Within transition-state theory on ωB97M-V//r²SCAN+rVV10, HfCl4 adsorbed on amorphous SiO2 with 4.1 Si-CH3 groups/nm² (cell footprint 1.45 nm², gas pressure set to 10 Pa) (remark: not checked against measurements; one patch of a glass that a learned potential made; the slab may have a lower form) is found to have a log10 of the equilibrium fractional coverage by the intact molecule, ignoring reactions (250 °C) of -3.3.
MoCl5 adsorbed on a full inhibitor layer of hexanethiol (bound by HexSH + OH* → C6H13S* + H2O; 4.5 per nm²), less one molecule per cell, on amorphous Al2O3 surface bearing 7.2 OH groups per nm² (cell footprint 1.11 nm², gas pressure set to 10 Pa) was studied in transition-state theory on r²SCAN+rVV10 (remark: not checked against measurements; one patch of a glass that a learned potential made; the slab has a lower form; with estimated vibrations), where its log10 of the equilibrium fractional coverage by the intact molecule, ignoring reactions (400 °C) equals -6.8.
Methoxo(methyl)bis(methylcyclopentadienyl)hafnium adsorbed on a full inhibitor layer of bis(dimethylamino)dimethylsilane (bound by SiMe2(NMe2)2 → SiC6H17N2* + ½ H2; 1.9 per nm²) on bare Ru(0001) (1.57 nm² cell, gas at 10 Pa) was studied in transition-state theory on optB88-vdW//r²SCAN+rVV10 (remark: not checked against measurements; with estimated vibrations), where its log10 of the equilibrium fractional coverage by the intact molecule, ignoring reactions (250 °C) equals -6.0.
(cyclopentadienyl)tris(dimethylamido)hafnium adsorbed on a full inhibitor layer of trichloro(propyl)silane (bound by Si(nPr)Cl3 + H* → SiC3H7Cl2* + HCl; 2.5 per nm²), less one molecule per cell, on amorphous HfO2 surface bearing 6.7 OH groups per nm² (cell footprint 1.19 nm², gas pressure set to 10 Pa) was studied in transition-state theory on HSE06-D3(BJ)//r²SCAN+rVV10 (remark: not checked against measurements; one patch of a glass that a learned potential made; with estimated vibrations), where its log10 of the equilibrium fractional coverage by the intact molecule, ignoring reactions (250 °C) equals -4.1.
MoCl5 adsorbed on a full inhibitor layer of acetic acid (bound by AcOH + NH2* → C2H3O2* + NH3; 4.3 per nm²), less one molecule per cell, on a-Si3N4 with 4.3 NH2/nm² and 4.3 NH/nm² (cell footprint 1.16 nm², gas pressure set to 10 Pa) was studied in transition-state theory on rev-vdW-DF2//r²SCAN+rVV10 (remark: not checked against measurements; one patch of a glass that a learned potential made; the slab has a lower form; with estimated vibrations), where its log10 of the equilibrium fractional coverage by the intact molecule, ignoring reactions (400 °C) equals -6.8.
Within transition-state theory on r²SCAN+rVV10, MoCl5 adsorbed on a full inhibitor layer of bis(dimethylamino)dimethylsilane (bound by SiMe2(NMe2)2 → SiC4H12N* + C2H6N*; 1.3 per nm²), less one molecule per cell, on clean W(110) surface (cell footprint 1.48 nm², gas pressure set to 10 Pa) (remark: not checked against measurements; with estimated vibrations) is found to have a log10 of the equilibrium fractional coverage by the intact molecule, ignoring reactions (400 °C) of 0.0.
HfCl4 adsorbed on a full inhibitor layer of methanethiol (bound by MeSH → CH3S* + ½ H2; 6.1 per nm²) on bare Cu(111) (1.48 nm² cell, gas at 10 Pa) was studied in transition-state theory on rev-vdW-DF2//r²SCAN+rVV10 (remark: not checked against measurements; the inhibitors move aside, over an unknown barrier; with estimated vibrations), where its log10 of the equilibrium fractional coverage by the intact molecule, ignoring reactions (250 °C) equals -6.4.
Within transition-state theory on rev-vdW-DF2//r²SCAN+rVV10, (2,4-dimethylpentadienyl)(ethylcyclopentadienyl)ruthenium adsorbed on a full inhibitor layer of butanal (bound by butanal → C4H7O* + ½ H2; 5.6 per nm²) on clean (100) surface of TiN (cell footprint 1.78 nm², gas pressure set to 10 Pa) (remark: not checked against measurements; with estimated vibrations) is found to have a log10 of the equilibrium fractional coverage by the intact molecule, ignoring reactions (250 °C) of -10.9.